Calculated properties

Within HSE, a vanadium atom occupying a Zn lattice site in O1 Zn1 (charge +1, spin 1, about C3v symmetry, nucleus: Zn with 4 O at 1.96 to 2.02 Å, 3.26 Å from the atom with the most spin, mean of 3 alike) is found to have a quadrupole coupling constant of ⁶⁷Zn of 9.56 MHz, an EFG asymmetry (Vxx − Vyy)/Vzz of 0.09, a net unpaired spin inside the atomic Voronoi polyhedron of 0.002 electrons, a s-orbital spin population in the atom's PAW sphere of 0.001 electrons, a p-projected spin magnetization within the atom's PAW sphere of 0.001 electrons and a d-orbital spin population in the atom's PAW sphere of 0.001 electrons.